Simulation summary

Within r2SCAN+rVV10, NaCsP2 in P2_12_12_1 is found to have a calculated Eg of 0.85 eV.